Computed values

CsSi2BO6 (I41/acd); r2SCAN; shear modulus 56 GPa; Young's modulus 140 GPa
NiV2S4 (P-3m1); r2SCAN+U+rVV10; shear modulus 33 GPa; Young's modulus 79 GPa
RuGa<sub>2</sub>(3 1 1) (#70); r2SCAN; work function 4.63 eV
aluminium arsenite (#148); G0W0 from r2SCAN; theoretical band gap by G0W0 6.48 eV
Hf<sub>2</sub>B<sub>3</sub>(0 1 0) (#63); r2SCAN+rVV10; work function 4.08 eV
CdIn<sub>2</sub>GeN<sub>4</sub> (#31); G0W0 with spin-orbit coupling; theoretical band gap 1.35 eV
Ba4Nb2O9 (P63/m); r2SCAN; volume 17.7 Å³ per atom
Ge5Se7 (C2/m); r2SCAN+rVV10; net moment 0.00 μB per atom
lithium triniobate (#14), Li interstitial (Li<sub>i</sub>); the study of a defect in DD-RSH-CAM (with r2SCAN's lattice and size correction); defect's donor level by DD-RSH-CAM, below the conduction-band bottom 1.01 eV; defect's deepest level by DD-RSH-CAM, from the nearer band edge 1.01 eV
YFeW2O8 (P-1); r2SCAN+U; density 7.37 g/cm³; energy above competing phases 32 meV/atom
La3AgGeSe7 (P63), (10-10) surface; RPBE; adsorption energy of H by RPBE 0.66 eV
NaInSi<sub>2</sub>O<sub>6</sub> pyroxene; r2SCAN; shear modulus 57 GPa; Young's modulus 145 GPa
Zr<sub>3</sub>Mn<sub>8</sub>Zn (#156); r2SCAN; volume 16.0 Å³ per atom
MgHg<sub>2</sub>Se<sub>3</sub> (#44); G0W0 with spin-orbit coupling; theoretical band gap 0.96 eV
barium orthoborate (#167); HSE06; theoretical band gap 6.02 eV
Nb<sub>2</sub>Si(1 1 2) (#140); the study of adsorption in HSE06+D4 (starting from r2SCAN's structures); adsorption energy of O by HSE06+D4 -2.32 eV